Q: What does LDA give for Ti2NbW3Al10 (P4mm, #99) (+3% biaxial strain in the (110) plane)?
A: The strain normal to the (110) plane is -1.153 %.

Q: What does GGA-PBEsol give for PdSe (F-43m, #216)?
A: The formation energy is -0.07 eV/atom.

Task: estimate the HSE06@PBE result for a free-standing 2D crystal of PbI2.
Answer: ionization energy 6.73 eV

Q: What does GLLB-SC give for a free-standing 2D crystal of CuAlI4 (+0.5% biaxial strain in its plane)?
A: The hole mass (harmonic mean over directions) is 0.700 m_e.

Q: What does PET-OMat-S (machine-learned potential) give for Co3PdSi4 (R3) (remark: without LO-TO splitting)?
A: The highest zone-center phonon frequency is 394 cm-1.

Q: What does PET-MAD-S 1.6 (machine-learned potential) give for Sn2CdTe3 (P-3m1, #164)?
A: The formation energy is -0.33 eV/atom.

Task: estimate the r2SCAN+rVV10 result for PbZrN2 (P3m1, #156) (at 3 GPa).
Answer: volume 18.6 Å³/atom

Q: What does MACE-MPA-0 (machine-learned potential) give for GaScSi2O7 (C2, #5)?
A: The bulk modulus is 152 GPa.

Task: estimate the GGA-PBE result for Na2TiCl6 (Fm-3m, #225).
Answer: mean electronic relative permittivity 3.763, long-wavelength refractive index (mean over directions) 1.940 and birefringence (extraordinary less ordinary index) 0.000

Task: estimate the GGA-PBEsol result for BaCdC2O6 (R-3m).
Answer: elastic Debye temperature 311.2 K

Task: estimate the r²SCAN result for InBSbAs (R3m, #160) (remark: doubtful).
Answer: mean Fermi velocity 11.55 10⁵ m/s

Q: What does PET-MAD-S 1.6 (machine-learned potential) give for TiN (+3% biaxial strain in the (001) plane, other dimensions held) (remark: without LO-TO splitting)?
A: The highest zone-center phonon frequency is 526 cm-1.